Computed values

1. trigonal Bi4Sb2Se3Te6 in P3m1, no. 156, neutral V_Bi (site 1 of 4), 45 atoms/cell: LDA (remark: doubtful) total spin moment m_s of the cell 0.000 μ_B, largest single-site spin moment (m_max) 0.000 μ_B